DFT results

Q: What does a collision-limit estimate on CCSD(T)//PBE0-D3(BJ) give for the gas-phase reaction TiCl3(NEtMe) → TiCl3 + NEtMe (remark: not checked against measurements)?
A: The upper bound on log10(k∞/s⁻¹) at 200 °C is -16.3, the upper bound on log10(k∞/s⁻¹) at 300 °C is -10.1 and the upper bound on log10(k∞/s⁻¹) at 400 °C is -5.7.

Task: estimate the a collision-limit estimate on ωB97M(2)//PBE0-D3(BJ) result for the gas-phase reaction AlMe2(NH2) → AlMe(NH2) + Me (remark: not checked against measurements).
Answer: upper bound on log10(k∞/s⁻¹) at 200 °C -20.7, upper bound on log10(k∞/s⁻¹) at 300 °C -13.9 and upper bound on log10(k∞/s⁻¹) at 400 °C -9.1

Q: What does a collision-limit estimate on PBE0-D3(BJ) give for the gas-phase reaction Bi(iBu)Cl2 → BiCl2 + iBu (remark: not checked against measurements)?
A: The upper bound on log10(k∞/s⁻¹) at 200 °C is -2.4, the upper bound on log10(k∞/s⁻¹) at 300 °C is 1.5 and the upper bound on log10(k∞/s⁻¹) at 400 °C is 4.3.

Task: estimate the a collision-limit estimate on ωB97M-V//PBE0-D3(BJ) result for the gas-phase reaction GeMe2F2 → GeMe2F + F (remark: not checked against measurements).
Answer: upper bound on log10(k∞/s⁻¹) at 200 °C -43.5, upper bound on log10(k∞/s⁻¹) at 300 °C -32.8 and upper bound on log10(k∞/s⁻¹) at 400 °C -25.3

Q: What does a collision-limit estimate on ωB97M(2)//PBE0-D3(BJ) give for the gas-phase reaction Ti(NMe2)3(acac) → Ti(NMe2)2(acac) + NMe2 (acac: acetylacetonato) (remark: not checked against measurements)?
A: The upper bound on log10(k∞/s⁻¹) at 200 °C is -9.9, the upper bound on log10(k∞/s⁻¹) at 300 °C is -4.7 and the upper bound on log10(k∞/s⁻¹) at 400 °C is -1.0.

Q: What does a collision-limit estimate on ωB97M-V//PBE0-D3(BJ) give for the gas-phase reaction Sn(EtCp)2 → Sn(EtCp) + EtCp (remark: not checked against measurements)?
A: The upper bound on log10(k∞/s⁻¹) at 200 °C is -8.2, the upper bound on log10(k∞/s⁻¹) at 300 °C is -3.2 and the upper bound on log10(k∞/s⁻¹) at 400 °C is 0.4.

Task: estimate the a collision-limit estimate on PBE0-D3(BJ) result for the gas-phase reaction GeH2(NMe2)2 → GeH2(NMe2) + NMe2 (remark: not checked against measurements).
Answer: upper bound on log10(k∞/s⁻¹) at 200 °C -10.2, upper bound on log10(k∞/s⁻¹) at 300 °C -4.9 and upper bound on log10(k∞/s⁻¹) at 400 °C -1.2

Q: What does a collision-limit estimate on PBE0-D3(BJ) give for the gas-phase reaction Zr(OMe)3(OSiMe3) → Zr(OMe)3 + OSiMe3 (remark: not checked against measurements)?
A: The upper bound on log10(k∞/s⁻¹) at 200 °C is -38.2, the upper bound on log10(k∞/s⁻¹) at 300 °C is -27.9 and the upper bound on log10(k∞/s⁻¹) at 400 °C is -20.7.

Task: estimate the a collision-limit estimate on ωB97M-V//PBE0-D3(BJ) result for the gas-phase reaction WCl5(SMe2) → WCl5 + Me2S (remark: not checked against measurements; spin-orbit coupling is treated only roughly).
Answer: upper bound on log10(k∞/s⁻¹) at 200 °C 8.3, upper bound on log10(k∞/s⁻¹) at 300 °C 10.0 and upper bound on log10(k∞/s⁻¹) at 400 °C 11.2

Task: estimate the a collision-limit estimate on ωB97M(2)//PBE0-D3(BJ) result for the gas-phase reaction SiMe3(SiMe3) → SiMe3 + SiMe3 (remark: not checked against measurements).
Answer: upper bound on log10(k∞/s⁻¹) at 200 °C -17.4, upper bound on log10(k∞/s⁻¹) at 300 °C -10.9 and upper bound on log10(k∞/s⁻¹) at 400 °C -6.4

Task: estimate the a collision-limit estimate on PBE0-D3(BJ) result for the gas-phase reaction NiF2 → NiF + F (remark: not checked against measurements).
Answer: upper bound on log10(k∞/s⁻¹) at 200 °C -36.9, upper bound on log10(k∞/s⁻¹) at 300 °C -27.5 and upper bound on log10(k∞/s⁻¹) at 400 °C -20.9

Task: estimate the a collision-limit estimate on ωB97M-V//PBE0-D3(BJ) result for the gas-phase reaction SnMeF3 → SnF3 + Me (remark: not checked against measurements).
Answer: upper bound on log10(k∞/s⁻¹) at 200 °C -15.0, upper bound on log10(k∞/s⁻¹) at 300 °C -9.2 and upper bound on log10(k∞/s⁻¹) at 400 °C -5.1

Task: estimate the a collision-limit estimate on r2SCAN-D4//PBE0-D3(BJ) result for the gas-phase reaction SbH2Et → SbH2 + Et (remark: not checked against measurements).
Answer: upper bound on log10(k∞/s⁻¹) at 200 °C -3.2, upper bound on log10(k∞/s⁻¹) at 300 °C 0.6 and upper bound on log10(k∞/s⁻¹) at 400 °C 3.3

Task: estimate the a collision-limit estimate on ωB97M-V//PBE0-D3(BJ) result for the gas-phase reaction HfF4(OMe2) → HfF4 + Me2O (remark: not checked against measurements).
Answer: upper bound on log10(k∞/s⁻¹) at 200 °C 7.6, upper bound on log10(k∞/s⁻¹) at 300 °C 9.3 and upper bound on log10(k∞/s⁻¹) at 400 °C 10.5

Q: What does a collision-limit estimate on CCSD(T)//PBE0-D3(BJ) give for the gas-phase reaction WO2I2 → WOI2 + O (remark: not checked against measurements)?
A: The upper bound on log10(k∞/s⁻¹) at 200 °C is -56.3, the upper bound on log10(k∞/s⁻¹) at 300 °C is -43.4 and the upper bound on log10(k∞/s⁻¹) at 400 °C is -34.3.

Q: What does a collision-limit estimate on CCSD(T)//PBE0-D3(BJ) give for the gas-phase reaction AsCl2(SMe) → AsCl2 + SMe (remark: not checked against measurements)?
A: The upper bound on log10(k∞/s⁻¹) at 200 °C is -7.6, the upper bound on log10(k∞/s⁻¹) at 300 °C is -3.1 and the upper bound on log10(k∞/s⁻¹) at 400 °C is 0.1.